Calculated properties

crystal  symmetry  method  result
Sr2Nb2O5N  P4/mmm  r²SCAN  Nb 4d PDOS per atom integrated over occupied states 2.8; barycentre of the filled part of the Nb 4d band referenced to the Fermi energy -5.68 eV; O 2p PDOS per atom integrated over occupied states 5.0; barycentre of the filled part of the O 2p band referenced to the Fermi energy -5.54 eV; N 2p PDOS per atom integrated over occupied states 4.3; barycentre of the filled part of the N 2p band referenced to the Fermi energy -3.80 eV
Ni1 Pt1 Ta1  #40  r²SCAN  Ta 5d PDOS per atom integrated over occupied states 3.9; barycentre of the filled part of the Ta 5d band referenced to the Fermi energy -3.40 eV; Ni 3d PDOS per atom integrated over occupied states 8.8; barycentre of the filled part of the Ni 3d band referenced to the Fermi energy -1.95 eV; Pt 5d PDOS per atom integrated over occupied states 8.8; barycentre of the filled part of the Pt 5d band referenced to the Fermi energy -4.27 eV
Ag3 Ba2 Ga1 Ge4  #115  r²SCAN  Ba 5p PDOS per atom integrated over occupied states 6.0; barycentre of the filled part of the Ba 5p band referenced to the Fermi energy -13.48 eV; Ag 4d PDOS per atom integrated over occupied states 9.8; barycentre of the filled part of the Ag 4d band referenced to the Fermi energy -5.10 eV; Ga 4s PDOS per atom integrated over occupied states 1.2; barycentre of the filled part of the Ga 4s band referenced to the Fermi energy -6.36 eV
Cs2NiPu3O12  P-1  r2SCAN+U  Cs 5p PDOS per atom integrated over occupied states 5.9; centroid of the occupied Cs 5p PDOS (E_VBM = 0) -6.96 eV; Ni 3d PDOS per atom integrated over occupied states 8.1; centroid of the occupied Ni 3d PDOS (E_VBM = 0) -3.05 eV; Pu 6d PDOS per atom integrated over occupied states 1.6; centroid of the occupied Pu 6d PDOS (E_VBM = 0) -3.75 eV
Pd4 Sc2 Si4 Zr1  #71  r²SCAN  Sc 3d PDOS per atom integrated over occupied states 1.9; barycentre of the filled part of the Sc 3d band referenced to the Fermi energy -2.27 eV; Zr 4d PDOS per atom integrated over occupied states 3.1; barycentre of the filled part of the Zr 4d band referenced to the Fermi energy -2.12 eV; Pd 4d PDOS per atom integrated over occupied states 9.2; barycentre of the filled part of the Pd 4d band referenced to the Fermi energy -4.10 eV
C₆H₆NO₈PrS  #2  r2SCAN+rVV10  N 2p PDOS per atom integrated over occupied states 2.6; centroid of the occupied N 2p PDOS (E_VBM = 0) -6.91 eV; H 1s PDOS per atom integrated over occupied states 0.6; centroid of the occupied H 1s PDOS (E_VBM = 0) -6.22 eV; Pr 5d PDOS per atom integrated over occupied states 1.1; centroid of the occupied Pr 5d PDOS (E_VBM = 0) -4.18 eV
NaAg3F4  Pmmn  r²SCAN  Ag 4d PDOS per atom integrated over occupied states 9.9; centroid of the occupied Ag 4d PDOS (E_VBM = 0) -1.60 eV; F 2p PDOS per atom integrated over occupied states 5.7; centroid of the occupied F 2p PDOS (E_VBM = 0) -3.99 eV
Ge7 Ni16 Ti6  #225  r²SCAN  Ge 4p PDOS per atom integrated over occupied states 3.3; barycentre of the filled part of the Ge 4p band referenced to the Fermi energy -4.55 eV
Ca16 Mg12 Zn1  #8  r²SCAN  Zn 3d PDOS per atom integrated over occupied states 10; barycentre of the filled part of the Zn 3d band referenced to the Fermi energy -7.05 eV
La2Ni2SbP  P-6m2  r²SCAN  Sb 5s PDOS per atom integrated over occupied states 1.5; barycentre of the filled part of the Sb 5s band referenced to the Fermi energy -9.87 eV; Sb 5p PDOS per atom integrated over occupied states 3.7; barycentre of the filled part of the Sb 5p band referenced to the Fermi energy -3.14 eV; P 3p PDOS per atom integrated over occupied states 3.8; barycentre of the filled part of the P 3p band referenced to the Fermi energy -3.50 eV
Sr3Ga3Al2  Pnma  r²SCAN  Ga 4s PDOS per atom integrated over occupied states 1.3; barycentre of the filled part of the Ga 4s band referenced to the Fermi energy -6.01 eV; Ga 4p PDOS per atom integrated over occupied states 2.7; barycentre of the filled part of the Ga 4p band referenced to the Fermi energy -1.77 eV; Al 3p PDOS per atom integrated over occupied states 2.4; barycentre of the filled part of the Al 3p band referenced to the Fermi energy -2.74 eV
Cr2 Ni1 Rh1  #59  r²SCAN  Cr 3d PDOS per atom integrated over occupied states 5.0; barycentre of the filled part of the Cr 3d band referenced to the Fermi energy -2.16 eV; Ni 3d PDOS per atom integrated over occupied states 8.8; barycentre of the filled part of the Ni 3d band referenced to the Fermi energy -2.11 eV; Rh 4d PDOS per atom integrated over occupied states 8.3; barycentre of the filled part of the Rh 4d band referenced to the Fermi energy -3.17 eV
Ag1 N1 Pa1 Sb1  #129  r²SCAN  Sb 5s PDOS per atom integrated over occupied states 1.5; barycentre of the filled part of the Sb 5s band referenced to the Fermi energy -9.77 eV; Sb 5p PDOS per atom integrated over occupied states 3.7; barycentre of the filled part of the Sb 5p band referenced to the Fermi energy -2.85 eV; N 2p PDOS per atom integrated over occupied states 3.7; barycentre of the filled part of the N 2p band referenced to the Fermi energy -4.40 eV
C₁₂H₁₃CuNO₃  #2  r2SCAN+rVV10  N 2p PDOS per atom integrated over occupied states 3.6; centroid of the occupied N 2p PDOS (E_VBM = 0) -4.96 eV; H 1s PDOS per atom integrated over occupied states 0.7; centroid of the occupied H 1s PDOS (E_VBM = 0) -5.95 eV; Cu 3d PDOS per atom integrated over occupied states 9.2; centroid of the occupied Cu 3d PDOS (E_VBM = 0) -2.17 eV
Ba2 Cu3 Pt1 Sb4  #115  r²SCAN  Sb 5s PDOS per atom integrated over occupied states 1.8; barycentre of the filled part of the Sb 5s band referenced to the Fermi energy -9.57 eV; Sb 5p PDOS per atom integrated over occupied states 4.0; barycentre of the filled part of the Sb 5p band referenced to the Fermi energy -3.17 eV
C₃₆H₂₂F₁₀  #2  r2SCAN+rVV10  C 2p PDOS per atom integrated over occupied states 2.6; centroid of the occupied C 2p PDOS (E_VBM = 0) -5.56 eV; H 1s PDOS per atom integrated over occupied states 0.7; centroid of the occupied H 1s PDOS (E_VBM = 0) -6.31 eV; F 2p PDOS per atom integrated over occupied states 5.0; centroid of the occupied F 2p PDOS (E_VBM = 0) -7.24 eV
C5H7N3OS2  P-1  r2SCAN+rVV10  C 2p PDOS per atom integrated over occupied states 2.6; centroid of the occupied C 2p PDOS (E_VBM = 0) -5.76 eV; H 1s PDOS per atom integrated over occupied states 0.6; centroid of the occupied H 1s PDOS (E_VBM = 0) -5.98 eV; O 2p PDOS per atom integrated over occupied states 4.6; centroid of the occupied O 2p PDOS (E_VBM = 0) -3.91 eV
Ga1 Rh6 Ti1  #123  r²SCAN  Ti 3d PDOS per atom integrated over occupied states 2.7; barycentre of the filled part of the Ti 3d band referenced to the Fermi energy -2.32 eV; Rh 4d PDOS per atom integrated over occupied states 8.2; barycentre of the filled part of the Rh 4d band referenced to the Fermi energy -2.72 eV; Ga 4s PDOS per atom integrated over occupied states 1.2; barycentre of the filled part of the Ga 4s band referenced to the Fermi energy -7.08 eV
Bi1 F7 Ga2 O1  #44  r²SCAN  Bi 6s PDOS per atom integrated over occupied states 1.8; centroid of the occupied Bi 6s PDOS (E_VBM = 0) -6.99 eV; Bi 6p PDOS per atom integrated over occupied states 1.0; centroid of the occupied Bi 6p PDOS (E_VBM = 0) -3.72 eV; Ga 4s PDOS per atom integrated over occupied states 0.4; centroid of the occupied Ga 4s PDOS (E_VBM = 0) -6.04 eV
Cr1 La2 Mg1 O6  #12  r2SCAN+U  O 2p PDOS per atom integrated over occupied states 4.9; centroid of the occupied O 2p PDOS (E_VBM = 0) -2.62 eV
La1 Na1 Nb2 O7  #119  r²SCAN  La 5d PDOS per atom integrated over occupied states 1.1; centroid of the occupied La 5d PDOS (E_VBM = 0) -2.75 eV; La 4f PDOS per atom integrated over occupied states 0.2; centroid of the occupied La 4f PDOS (E_VBM = 0) -1.65 eV; Nb 4d PDOS per atom integrated over occupied states 2.5; centroid of the occupied Nb 4d PDOS (E_VBM = 0) -3.85 eV
C₃₂H₂₀Cl₄F₆N₄NiS₂  #2  r2SCAN+rVV10  F 2p PDOS per atom integrated over occupied states 4.9; centroid of the occupied F 2p PDOS (E_VBM = 0) -7.45 eV
Au2 Pt1 Sc1  #119  r²SCAN  Sc 3d PDOS per atom integrated over occupied states 1.9; barycentre of the filled part of the Sc 3d band referenced to the Fermi energy -3.13 eV; Pt 5d PDOS per atom integrated over occupied states 9.1; barycentre of the filled part of the Pt 5d band referenced to the Fermi energy -3.24 eV; Au 5d PDOS per atom integrated over occupied states 9.6; barycentre of the filled part of the Au 5d band referenced to the Fermi energy -5.18 eV
Li4NbO4  I4/m  r²SCAN  Nb 4d PDOS per atom integrated over occupied states 2.9; barycentre of the filled part of the Nb 4d band referenced to the Fermi energy -4.21 eV; O 2p PDOS per atom integrated over occupied states 5.1; barycentre of the filled part of the O 2p band referenced to the Fermi energy -3.54 eV